compound & symmetry & case & functional & remark & result & measured \\
\hline
Ga2Sn2O5 & Cmmm, No. 65 & - & r²SCAN+rVV10 & - & density 5.06 g/cc; E_compound − E_competing phases 264 meV/atom; cohesive energy Ec 4.61 eV per atom & - \\
TiCoZnSb2 & R3m, No. 160 & - & r²SCAN+rVV10 & - & density 6.51 g/cc; E_compound − E_competing phases 118 meV/atom; cohesive energy Ec 3.74 eV per atom; electronic DOS g(EF) 0.18 per eV per atom & - \\
Ti2CS MAX phase & - & - & r²SCAN & - & bulk modulus 189 GPa & bulk modulus = 145 GPa (sound velocities) \\
FeCoPt2 & I4/mmm, No. 139 & double counting: fixed, kelvin: 600 & r²SCAN+DMFT at 600 K with a fixed double counting, paramagnetic & - & Eg (DMFT, paramagnetic) 0.0 eV & - \\
Mn3B & Pnma, No. 62 & - & r²SCAN & - & largest local moment 2.92 μ_B; volume magnetization μ0M 0.00 T; absolute spin polarisation at the Fermi level 0.00 % & - \\
Sr2LaTaO6 & P21/c, No. 14 & - & HSE06 & - & calculated band gap 5.3 eV & - \\
Au2RuO6 & P-1 & - & r²SCAN+rVV10 & - & magnetic moment per atom 0.0 Bohr magnetons per atom & - \\
Fe24BP11 & P-62m & - & r²SCAN & - & atomic volume 11 Å^3/atom & - \\
Cu3O4 & P-1, No. 2 & - & r²SCAN & the magnetic order is undecided & largest local moment 0.35 μ_B; volume magnetization μ0M 0.14 T; absolute spin polarisation at the Fermi level 63 %; energy by which FM order is favored over the best competing order 0.0 meV per magnetic atom & - \\
AlTi2N3 & P-3m1, No. 164 & - & r²SCAN & - & density 5.00 g/cc; E_compound − E_competing phases 110 meV/atom; cohesive energy Ec 6.28 eV per atom; electronic DOS g(EF) 0.28 per eV per atom & - \\
Mn2Si3O8 & P-4, No. 81 & - & r²SCAN+U & - & ΔEf -2.7 eV per atom & - \\
CuIn3Te5 & Cm & - & r²SCAN+rVV10 & - & calculated Eg (direct) 0.37 eV & - \\